Calculated properties

| compound | symmetry | functional | remark | ΔE$_{mix}$ vs. Pm-3m Pt$_3$Ga and Pm-3m Pt$_3$Sn [meV/atom] |
|---|---|---|---|---|
| Pt$_9$Ga$_2$Sn | P-3m1, trigonal | PBE | doubtful: it includes the strain energy of another functional's geometry | 0.692 |